| formula | symmetry | case | theory | remark | result |
|---|---|---|---|---|---|
| ZrIrSi | - | (100) film, about 13 Å thick | HSE | - | mean density of states in a window of roughly ±0.2 eV centred on E_F 0.491 states/eV per atom |
| In6Ga2Bi | C2/m | (100) surface, 9.6 Å film | WC | doubtful | mean density of states in a window of roughly ±0.2 eV centred on E_F 0.402 states/eV per atom |
| Nb3Cr | Fm-3m | - | GGA-PBEsol | - | mean density of states in a window of roughly ±0.2 eV centred on E_F 1.230 states/eV per atom; Fermi velocity averaged over the Fermi surface 4.923 10⁵ m/s |
| (101̄0) FeSn₂Y₆ surface | P6̄2m | 13.9 Å film | HSE | - | mean density of states in a window of roughly ±0.2 eV centred on E_F 0.423 states/eV per atom; spin polarization near the Fermi level 29.79 %; largest single-site spin moment (m_max) 2.955 Bohr magnetons |
| (100) CuHfPd₂ surface | I4/mmm | 3.9 Å film | r²SCAN | doubtful | mean density of states in a window of roughly ±0.2 eV centred on E_F 0.937 states/eV per atom |
| CoCu₂Ni | R3̄m | - | GGA-PBEsol | - | mean density of states in a window of roughly ±0.2 eV centred on E_F 0.932 states/eV per atom; Fermi velocity averaged over the Fermi surface 3.150 10⁵ m/s; spin polarization near the Fermi level -53.39 %; Voigt–Reuss–Hill shear modulus 83.79 GPa; E_Hill 220.6 GPa; c11 354.2 GPa |
| Mo₂Nb₃Ru | - | thin film exposing the (010) face, about 14 Å thick ({110} on the underlying cubic axes), with Ag for the outermost Ru | GGA-PBEsol | - | mean density of states in a window of roughly ±0.2 eV centred on E_F 0.691 states/eV per atom |
| (101̄0) Co₃Ni₃W₂ surface | R32 | 9.7 Å film | WC | - | mean density of states in a window of roughly ±0.2 eV centred on E_F 1.021 states/eV per atom |
| (010) Co₂Ge₃RhSc₃ surface | Amm2 | 22.1 Å film | r²SCAN | - | mean density of states in a window of roughly ±0.2 eV centred on E_F 0.594 states/eV per atom |
| BiSn₄Te₅ | I4/m | - | optB86b-vdW | - | mean density of states in a window of roughly ±0.2 eV centred on E_F 0.457 states/eV per atom |
| (001) PdRu₅Zr₆ surface | Immm | 6.9 Å film | HISS | - | mean density of states in a window of roughly ±0.2 eV centred on E_F 0.528 states/eV per atom |
| ordered Hf₀.₈Zr₀.₂C | I4/mmm | - | r²SCAN | - | mean density of states in a window of roughly ±0.2 eV centred on E_F 0.116 states/eV per atom |